[PBEsol] Si3C2Ge (I-4m2), (100) surface, 4.9 Å film: surface energy = 1.6 J/m²
[PET-MAD-S 1.6 (machine-learned potential)] Ga2AlP3 (P3m1), (11-20) surface, 9.7 Å film: surface energy = 0.9 J/m²
[PBEsol] NbPt2 (Immm), (001) surface, 4.2 Å film: surface energy = 2.6 J/m²
[PBEsol] Ag1 Au1(11-20) slab (P-6m2, No. 187), 5.7 Å thick layer: surface energy = 1.2 J/m²
[BLYP] Cd1 O1(110) slab (Fm-3m, No. 225), 9.9 Å thick layer (remark: doubtful: it includes the strain energy of another functional's geometry): surface energy = 0.9 J/m² [expt.: Cd1 O1 (Fm-3m): mean surface energy 0.5 J/m² (rough surface enthalpy from heat of dissolution of powder, heat of solution calorimetry)]
[r²SCAN] ordered NiGe0.5Si0.5(001) slab (P21/m, No. 11), 5.8 Å thick layer (remark: doubtful: it includes the strain energy of another functional's geometry): surface energy = 1.5 J/m²
[PBEsol] ordered Sn0.5Si0.5O2(010) slab (P21/c, No. 14), 9.1 Å thick layer: surface energy = 1.1 J/m²
[MEAM (force field)] NiAl3 (R-3m), (11-20) surface, 8.6 Å film: surface energy = 1.1 J/m²
[CHGNet 0.3.0 (machine-learned potential)] Au4 Cr1(110) slab (I4/m, No. 87), 4.6 Å thick layer: surface energy = 0.4 J/m²
[r²SCAN] Nb1 O4 W1(100) slab (P-421m, No. 113), 7.4 Å thick layer (remark: doubtful: it includes the strain energy of another functional's geometry): surface energy = 1.4 J/m²
[r²SCAN] delta′-NbN(10-10) slab, 10.2 Å thick layer: surface energy = 2.4 J/m²
[PBEsol] Ga3P2As (I-4m2), (100) surface, 3.9 Å film: surface energy = 0.6 J/m²